Crystal; Space group; Case; Method; Result
Ti4NiGaN2; P-6m2; substitutional In on the Ga site, 1 of 4 replaced; PET-OMat-S (machine-learned potential); ΔE_sub 0.67 eV
Cu2AlGaSe2Te2; C2; -; r²SCAN; "Hill shear modulus 29.15 GPa; isotropic Young's modulus in the Voigt–Reuss–Hill (VRH) scheme 75.52 GPa; mixing enthalpy with respect to I212121 CuAlSeTe and I212121 CuGaSeTe 0.752 meV/atom; Hill-averaged Poisson ratio 0.295; speed of sound (longitudinal, polycrystalline) 4.312 km/s; isotropic aggregate V_S 2.324 km/s"
BaSrAu4; P6/mmm; -; GGA-PBEsol; "stiffness matrix element C33 56.94 GPa; stiffness matrix element C44 23.03 GPa; Hill-averaged Poisson ratio 0.344; speed of sound (longitudinal, polycrystalline) 2.796 km/s; isotropic aggregate V_S 1.364 km/s; Debye temperature (elastic) 154.6 K"
Zn7SeTe6; R3m; substitutional S on the Te site (site 4 of 6), 1 of 18 replaced; PBE0; "calculated widest gap in the density of states around E_F 2.351 eV; calculated HOMO-LUMO gap 2.351 eV"
Ca6Zn5Ga; Cmmm; (010) surface, 22.9 Å film; vdW-DF; workfunction 2.03 eV
MoVSe3Te; P3m1; substitutional Sb on the vanadium site, 1 of 4 replaced; PBEsol+DMFT; "largest persistent d-electron local moment in the paramagnet 0.734 Bohr magnetons; largest instantaneous d-shell moment m_inst 1.956 Bohr magnetons"
CuHfP2; P4/nmm; (100) surface, 10.6 Å film; N12; workfunction 4.44 eV
Y4Sb3Bi; I4/mmm; -; MACE-MPA-0 (machine-learned potential); "Hill shear modulus 34.22 GPa; isotropic Young's modulus in the Voigt–Reuss–Hill (VRH) scheme 85.47 GPa; stiffness matrix element C11 135.0 GPa; stiffness matrix element C12 17.75 GPa; stiffness matrix element C13 17.55 GPa; stiffness matrix element C33 135.1 GPa"
Ni6CuGe; P-6m2; neutral Ni vacancy (site 2 of 2), 24-atom cell; r²SCAN; "density of electronic states g(E) within roughly 0.4 eV on either side of the Fermi level 0.966 states/eV per atom; spin polarization around the Fermi energy -48.62 %; max. atomic spin moment m_s 0.460 Bohr magnetons"
SrNb5O8; P4/m; substitutional Zr on the Nb site (4-fold site), 1 of 10 replaced; r²SCAN; ΔE_sub 0.14 eV
Co2NiAl; R3m; substitutional Zn on the Al site (next to 6 Al and 6 Co), 25% Zn substitution; GGA-PBEsol; "cell parameter a 2.549 Å; c 47.47 Å; average nearest-neighbor distance at the 12-coordinate dopant site 2.550 Å; ΔV/V (per-atom volumes) -0.194 %"
Nb5Pd4Au(110); P4/mmm; film thickness 7.9 Å; BEEF-vdW; density of electronic states g(E) within roughly 0.2 eV on either side of the Fermi level 1.037 states/eV per atom